Computed values

With PBEsol, we obtain for GaAlSe5 [I-4, #82] (under 2 GPa pressure) a static dielectric constant κ of 21.0.